Computed values

Q: What does PET-MAD-S 1.6+D3(BJ) (machine-learned potential) give for AsBiSe2Te [R3m] (remark: without LO-TO splitting)?
A: The top optical phonon is 213 cm⁻¹.